First-principles data

GeSi9 (R3m) / GGA-PBEsol / volume: 20.3 Å³/atom
NbVN$_2$ (P3m1, No. 156), lattice fixed to that of NbAlN$_2$ / r²SCAN / resistivity times mean free path, ρλ (in the basal plane): 16.68 10⁻¹⁶ Ω m² / resistivity times mean free path, ρλ (along c): 11.63 10⁻¹⁶ Ω m²
MgY2Al (Fm-3m) / LDA / density of states within about 0.2 eV of the Fermi level: 0.589 states/eV per atom / mean Fermi velocity: 3.268 10⁵ m/s / shear modulus (Hill average): 38.17 GPa / Young's modulus (Hill average): 94.89 GPa / elastic constant C11: 85.23 GPa / elastic constant C12: 49.68 GPa
half-Heusler HfPtGe (F-43m), at 10 GPa / LDA / calculated smallest direct gap: 1.965 eV
ScZrRhCu (F-43m, No. 216), +0.75% (001) biaxial strain / vdW-DF3-opt2 / density of states within about 0.2 eV of the Fermi level: 0.760 states/eV per atom / mean Fermi velocity: 3.844 10⁵ m/s / energy relative to the unstrained cell: 0.670 meV/atom / mean in-plane stress, positive in tension: 1.010 GPa
CaMgAgAuGa (C222$_1$, No. 20) / r²SCAN+SOC / volume: 21.2 Å³/atom
VMn$_2$ (I4/mmm, No. 139) / HSE12+SOC / volume: 11.2 Å³/atom
BaMgAu$_2$ (R-3m, No. 166) / LDA / volume: 25.3 Å³/atom
CdZnSn2As4 (I-4), at 4.5 GPa / PBE0-1/3 / volume: 25.0 Å³/atom
Bi$_3$O$_4$Br (P4/mmm, No. 123) / r²SCAN / calculated band gap: 1.41 eV
CoPb2 (I4/mcm) / r²SCAN / elastic constant C33: 142.7 GPa / elastic constant C44: 19.09 GPa / Poisson's ratio (Hill average): 0.332 / longitudinal speed of sound in a polycrystal: 3.157 km/s / transverse speed of sound in a polycrystal: 1.584 km/s / elastic Debye temperature: 192.8 K
La$_4$SnPb$_3$O$_4$ (I4mm, No. 107) / rev-vdW-DF2 (remark: doubtful: it includes the strain energy of another functional's geometry) / energy of mixing from LaSnO and LaPbO in the P4/nmm structure: 1.908 meV/atom
ZnGaPO (Pca21) / GGA-PBEsol / hole mass (harmonic mean over directions): 1.257 m_e / shear modulus (Hill average): 44.12 GPa / Young's modulus (Hill average): 115.3 GPa / Poisson's ratio (Hill average): 0.307 / longitudinal speed of sound in a polycrystal: 5.696 km/s
Sc$_2$Se$_3$ (C2/c, No. 15) / HSE / calculated smallest direct gap: 1.647 eV; vs expt.: Sc2Se3 (Fddd): band gap = 2.13 eV
VSe$_4$ (P4/mcc, No. 124) / MACE-MPA-0 (machine-learned potential) / elastic constant C44: 18.09 GPa / Poisson's ratio (Hill average): 0.232 / longitudinal speed of sound in a polycrystal: 3.297 km/s / transverse speed of sound in a polycrystal: 1.947 km/s / elastic Debye temperature: 229.9 K
ZrSi$_2$C$_3$ (Imm2, No. 44), under uniaxial strain of -1.5% in the [010] direction / PET-OMAD-S (machine-learned potential) / energy relative to the unstrained cell: 2.734 meV/atom / uniaxial stress, positive in tension: -4.075 GPa
ordered Hg$_{0.75}$Zn$_{0.25}$Se (R3m, No. 160), +1% (11-20) biaxial strain / Stillinger-Weber (force field) / energy relative to the unstrained cell: 1.411 meV/atom / mean in-plane stress, positive in tension: 0.853 GPa
Ba$_3$Al$_2$WO$_9$ (P-3m1, No. 164) / r²SCAN+D3(BJ) (remark: doubtful) / mean electron mass: 1.41 m_e
TaW$_3$Mo$_4$ (Pmmm, No. 47) / MS0 (remark: doubtful) / density of states within about 0.2 eV of the Fermi level: 0.495 states/eV per atom
Na2GeCl4 (Cmmm) / PET-OMat-S (machine-learned potential) / bulk modulus: 16 GPa
LaYPd$_2$ (Fm-3m, No. 225) / GGA-PBEsol / lowest optical phonon at the zone centre (negative if imaginary): 47.61 cm⁻¹
Na$_2$CdCl$_4$ (Cmmm, No. 65), lattice fixed to that of Na$_2$CdBr$_4$ / HSE06+BSE / binding energy of the lowest direct exciton: 1.536 eV / energy of the lowest bright exciton: 4.099 eV / refractive index at 589 nm with excitons: 1.740
ordered Sn$_{1.5}$Ge$_{1.5}$Pb (R3m, No. 160) / r²SCAN / energy of formation: 0.12 eV/atom
Nd2Ni2Ga (Immm) / HISS / net moment: 1.20 μB/atom